cubic O₃Sc₂ (Ia3̄), Hᵢ center, charge -1
functional: r²SCAN
average net Bader charge of 3 scandium atoms at a distance of 2.1 Å from the defect centre: 2.06 e
Bader partial charge q on one scandium atom lying 2.3 Å from the defect center: 2.07 e
average net Bader charge of 3 oxygen atoms at a distance of 2.3 Å from the defect centre: -1.36 e
average net Bader charge of 3 oxygen atoms at a distance of 2.4 Å from the defect centre: -1.37 e
average net Bader charge of 3 oxygen atoms at a distance of 3.4 Å from the defect centre: -1.39 e
average net Bader charge of 2 scandium atoms at a distance of 3.7 Å from the defect centre: 2.07 e